amorphous In-Ga-Zn-O (In:Ga:Zn = 1:4:1), Ga atom (bonded to 4 O; 3.96 Å from the defect) at an O vacancy (charge 0; the missing O was bonded to 3 Ga; nearest metals Ga at 1.6 Å, Ga at 1.7 Å, Ga at 2.4 Å, Ga at 2.8 Å and Ga at 3.2 Å); HSE06 on r2SCAN geometries (remark: such values missed their lab check; a learned potential made the glass); ⁷¹Ga NMR quadrupolar coupling parameter C_Q 23.7 MHz
gas-phase reaction SnPhCl3 → SnCl3 + Ph; a collision-limit estimate on CCSD(T)//PBE0-D3(BJ) (remark: not checked against measurements); upper-bound log10 k(p→∞) at 200 °C, with k in s⁻¹ -16.9; upper-bound log10 k(p→∞) at 300 °C, with k in s⁻¹ -10.6; upper-bound log10 k(p→∞) at 400 °C, with k in s⁻¹ -6.1
gas-phase dissociation SbH2(OiPr) → SbH2 + OiPr; B2GP-PLYP-D3(BJ)//ωB97X-D3(BJ) (remark: not checked against measurements); dissociation energy at 0 K 2.82 eV
wurtzite GaN (10-10) slab model (space group P63mc, 6 cation layers, no substrate), in-plane lattice relaxed, with areas as cut, bare; one-shot HSE06 on r2SCAN+rVV10 orbitals and geometries (remark: not checked against measurements); specific surface energy (mean of both faces) 1.8 J m⁻²; E − E_bulk(wurtzite, P63mc) 307.0 meV per cation
bare W(110), reaction HfCp2Me2 → Hf(C5H5)2Me* + Me* (HfCp2Me2 = bis(cyclopentadienyl)dimethylhafnium) at a full inhibitor layer of bis(dimethylamino)dimethylsilane (bound by SiMe2(NMe2)2 → SiC4H12N* + C2H6N*; 1.3 per nm²), 1.48 nm² cell; optB88-vdW//r2SCAN+rVV10 (remark: not checked against measurements; an unconfirmed saddle; the inhibitors move aside, over an unknown barrier); E_TS relative to the separated reactants 1.52 eV; activation energy E_a referenced to the adsorbed state 2.41 eV; increase in TS energy caused by the inhibitor, relative to the uninhibited surface, each at its best site 3.08 eV
p(2×2) asymmetric-dimer reconstruction of clean Si(100), Cl atom (bonded to Si of the surface; one of 3 alike) of reacted GaCl3 (split into Ga (on Si) and 3 × Cl (on Si)), coverage 0.85 per nm²; r2SCAN+rVV10 (remark: other products may be lower); length of the Cl-Si bond to the substrate 2.13 angstrom; z coordinate relative to the highest non-hydrogen atom of the slab without adsorbate 1.7 angstrom
B2 CaHg; RPBE + Boltzmann transport with electron-phonon scattering (remark: the same calculation in r2SCAN missed its lab check); electron-phonon resistivity ρ_e-ph at T = 295 K 12.1 micro-ohm cm; phonon-limited electron mean free path at 295 K, calculated as ρλ divided by the phonon-limited resistivity 9.26 nm
an extra Sc atom in amorphous SiO2, Fermi level at mid-gap; HSE06 on r2SCAN geometries (remark: not checked against measurements; a learned potential made the glass); ground-state charge state 1 e
gaseous Cu(tfac)2, from the crystal with space group P-1, 1 formula unit per primitive cell; r2SCAN on an unrelaxed geometry taken from a crystal; energy of the S = 3/2 state relative to the S = 1/2 state 275 kJ/mol
organosilicate glass (SiCOH) with CH2 as a quarter of its bridges (modelled as Si32C16O48H32), reaction Si-C + NH3 → Si-NH2 + H-C of one molecule with one Si-C bond, at one 1.88 Å bond picked for a low transition state, with the attacked Si bonded to 1 O and 3 C, and the leaving C to 2 H and 2 Si at angles of 103°, 112° and 120° to the bond, at the transition state; r2SCAN+rVV10 (remark: the glass is a bond-switching model); imaginary frequency (rest of the glass fixed) 340 cm⁻¹; interatomic distance from the attacked Si center to the leaving-group C 2.71 angstrom; d(Si–N) between the attacked atom and the N from the molecule 1.85 angstrom; r(N_mol···H_transferred) 1.07 angstrom; distance of the transferred hydrogen atom from the leaving carbon atom 1.86 angstrom
amorphous InGaZnO4 generated with a cooling rate of 3 K/ps, O atom (bonded to 1 In, 1 Ga and 2 Zn; 3.17 Å from the defect) at interstitial H (charge -1; as a hydroxyl; nearest metals Ga at 2.4 Å, Zn at 2.5 Å, Ga at 2.5 Å, Zn at 2.7 Å and Zn at 2.8 Å); LAK on r2SCAN geometries (remark: such values missed their lab check; a learned potential made the glass; it may ionize in a larger cell; metals trap two of the electrons, and in HSE06 such forms are almost never as stable as charge +1; includes a lasting rearrangement of the glass); ¹⁷O quadrupolar coupling constant C_Q 1.83 MHz
thermal AB-cycle ALD of NiSi (A = NiCl2, B = SiH2Cl2) on Ni/Si-terminated NiSi(111), doses: 10 Pa for 2 s then 100 Pa for 10 s, with 5 s purges; a mean-field microkinetic model on rev-vdW-DF2 (worse than guessing on published processes) (remark: this model missed its lab check; growth from the precursor alone may be false; no growth of NiSi, with solid NiCl2 favoured; that may be false, as this functional puts deposition too far uphill; growth may be false, as a reactant would probably just condense); net Ni atom uptake per ALD cycle at 100 °C 0.00 atoms/nm²; net Si atom uptake per ALD cycle at 100 °C 0.00 atoms/nm²
aqueous species Sn(C2H8N2)(H2O)2²⁺, distorted seesaw, singlet, ligand bound by 2 amine N; ligand, in any protonation state: ethylenediamine; ωB97M-V/SMD//B3LYP-D4 with no outer waters; Wiberg bond index between Sn and the amine N of the ligand 0.47; WBI_min(Sn–OH2) 0.23; Sn–H₂O Wiberg bond order (highest value) 0.25
one N2 molecule on free-standing nanoporous graphene (one C6 ring removed, 6 pore-edge C atoms replaced by N); r2SCAN+rVV10; ZPE correction (permeation TS minus free-gas reference) 0.045 eV
V_O defect in the interface region of a-Al2O3 on a-SiO2, 0.5 Å into the amorphous Al2O3 from interface 2, at a site bonded to 3 Al, Fermi level at the VBM of amorphous Al2O3, against O2 molecules; HISS (remark: one site in one model; includes a wider rearrangement of the stack; not converged with the cell's size; a lower structure may be missing; not checked against measurements); ΔH_f (q = +2) -1.97 eV
gas-phase dissociation ZrCpMe3 → ZrCpMe2 + CH3; B2GP-PLYP-D3(BJ)//ωB97X-D3(BJ) (remark: not checked against measurements); dissociation energy at 0 K 3.07 eV